First-principles data

ZnCd3Se4O12 (space group P-1) by GGA-PBEsol => energy of mixing ΔE_mix (reference states: CdSeO3 and ZnSeO3, both in space group Pnma) 4.560 meV/atom